{"formula": "native molybdenum oxide, modeled as amorphous MoO3 with 4.1 OH groups per nm², compared with amorphous SiO2 with 4.1 OH groups per nm²", "case": "initial uptake of MoCl5 after the inhibitor trimethoxy(propyl)silane (100 Pa; a layer with a one-molecule gap in each cell wherever it stays), P_prec = 10 Pa", "xc": "transition-state theory on rev-vdW-DF2//r2SCAN+rVV10 (no better than guessing on published processes)", "remark": "this method missed its lab check on sticking probabilities; first steps on ideal surfaces, not a film's selectivity; one patch of a glass that a learned potential made; the limits are for a further step that takes 1 s or no time; the slab has a lower form; this approach missed its lab check on selectivity; uptake on SiO2 may be too low; uptake on oxidised Mo is rough", "lower bound of log10 of the oxidized-Mo-to-SiO2 uptake-rate ratio at 250 °C": -1.5, "lower bound of log10 of the oxidized-Mo-to-SiO2 uptake-rate ratio at 400 °C": -1.1, "lower bound of log10 of the oxidized-Mo-to-SiO2 uptake-rate ratio at 550 °C": -0.9, "upper limit of the base-10 logarithm of the uptake rate on oxidised molybdenum relative to SiO2 at 250 °C": 1.9, "upper limit of the base-10 logarithm of the uptake rate on oxidised molybdenum relative to SiO2 at 400 °C": 2.2, "upper limit of the base-10 logarithm of the uptake rate on oxidised molybdenum relative to SiO2 at 550 °C": 2.0}